r²SCAN predicts that famatinite Ga3InAs4 has a minimum optical phonon frequency ω_min at the Γ point (imaginary modes negative) of 71.50 cm⁻¹.